Crystal; Space group; System; Functional; Remark; Net spin on the atom (in its Voronoi cell) [electrons]
monoclinic HfO2; P21/c; C on O's site next to W on Hf's site, charge +1, spin 1/2, on the O site with 4 Hf at a mean 2.20 Å, about C1 symmetry, nucleus: Hf with 6 O at 2.03 to 2.23 Å and 1 C at 2.44 Å, 2.44 Å from the atom with the most spin; DD-PBE0 on HSE06 geometries; this charge is never the stable one; 0.047
4H-SiC; P63mc, no. 186; vanadium at the silicon position neighboring a silicon antisite on the carbon site, 4H polytype, charge 0, spin 1/2, on the quasi-cubic site of C and the quasi-cubic site of Si, about C1 symmetry, nucleus: Si with 3 C at 1.88 to 1.89 Å and 1 Si at 2.19 Å, 3.77 Å from the atom with the most spin; PBEsol on HSE06 geometries; -; 0.011